Calculated properties

One Ar atom in densified SiO2 glass (lowest-energy solute site in one amorphous cell, centred 2.99 Å from the nearest atom of the solute-free host, minimum solute–host separation r(Ar–O) = 3.03 Å) was studied in rev-vdW-DF2 on r2SCAN+rVV10 geometries (remark: not checked against measurements; the glass is a bond-switching model), where its dissolution energy (referenced to the free gas, negative if favorable) equals -0.05 eV.